Simulation summary

| Crystal | Symmetry | Case | Functional | Remark | Result |
|---|---|---|---|---|---|
| amorphous In-Ga-Zn oxide (In:Ga:Zn = 1:4:1) | - | Ga atom (bonded to 4 O; 2.80 Å from the defect) at interstitial H (charge -1; as a hydroxyl; nearest metals Ga at 2.5 Å, Ga at 2.6 Å, In at 2.8 Å, Ga at 2.8 Å and Ga at 3.6 Å) | LAK on r2SCAN geometries | such values missed their lab check; a learned potential made the glass; metals trap two of the electrons, and in HSE06 such forms are almost never as stable as charge +1 | ⁷¹Ga quadrupole coupling C_Q (eQV_zz/h) 14.2 MHz |
| OH-terminated α-cristobalite SiO2(101) bearing 4.9 single Si–OH groups per square nanometer | - | Al atom (in C4H10AlO3; bonded to O and C, and to 2 O of the surface) of the adsorbed product of the step O-AlEt2* + O3 → O-AlEt(OOOEt)* (earlier: AlEt3 monomer binds at O-H and loses Et as C2H6), adsorbed at a surface density of 0.61 × 10¹⁴ per cm² | PBEsol ΔSCF on r2SCAN+rVV10 geometries | not checked against measurements; the product may have lower forms | Al 2p3/2 core-level shift relative to Al bonded to 3 C in gas-phase AlEt3 0.40 eV |
| magnesium monoxide (MgO) | - | Mg vacancy (V_Mg), net spin moment: 3 μB for charge +1, 2 μB for charge 0 | DD-r2SCAN | such values missed their lab check | classical (Franck-Condon) emission energy for radiative electron capture at charge +1 5.81 eV; E_opt (vertical), electron photoionization to the conduction band from charge 0 8.52 eV; vertical optical emission energy, defect to valence band, charge 0 before capture 0.10 eV; Franck-Condon photoionization energy for hole release from charge +1 2.81 eV |
| B at a symmetric tilt GB (Σ11, GB plane (113), rotation axis [1-10]) in W (bcc) | - | at interstitial sites, 1.0 atoms nm⁻² of solute | LAK + Landauer transport | the same calculation in r2SCAN missed its lab check on pure metals' clean boundaries; may not be converged | ΔγGB (specific resistance change from the clean GB) 0.020 fΩ m²; area-normalized resistance 1.50 fΩ m²; ⟨R⟩, average electron reflection probability 53.0 %; ballistic Landauer conductance per unit area 0.3540 ×10¹⁵ S/m² |
| molybdenum (Mo) | Im-3m, no. 229 | random distribution of Br on the Mo sublattice, c = 3.0/100 per lattice site, no phonons, direction-averaged | LDA + Kubo-Greenwood on PBEsol geometries | - | residual resistivity ρ0 27.2 μΩ·cm; residual electrical resistivity normalized by defect concentration 9.1 μΩ cm per % of sites |
| Ta | Im-3m | S migration by the interstitial mechanism, at the highest saddle for diffusion in three dimensions, S next to 8 Ta | r2SCAN | - | lower vibrational energy ħω of S perpendicular to the migration path (host atoms fixed) 57 meV; ħω of S (stiffer of two modes perpendicular to the path, fixed host) 57 meV |
| monolayer WSe2 capped with amorphous HfO2 | - | W atom (bonded to 1 F at 2.22 Å and 5 Se at 2.49 to 2.53 Å; bonded to the added F; 3.1 Å into the monolayer WSe2 from the other interface) at a Se vacancy with added 2 F (charge 0; 1.3 Å into the monolayer WSe2 from the interface) in a stack | r2SCAN ΔSCF on HSE06+D3(BJ) geometries | atoms' shifts narrowly missed their lab check; one small model of the interface | W 4f binding energy shift with respect to the same atom without the defect 0.48 eV |
| hydroxylated monoclinic HfO2(001), with 7.6 bridging OH per nm² | - | F atom (in C5HF6O2; bonded to C; one of 6 alike) of reacted hexafluoroacetylacetone (enol) (split into C5HF6O2 (on Hf) and H (on O)), coverage 0.95 per nm² | HSE06 ΔSCF on r2SCAN+rVV10 geometries | not checked against measurements; other products may be lower | core-level F 1s binding-energy shift relative to F bonded to C in gaseous Hhfac, a mean over 6 such atoms -1.22 eV |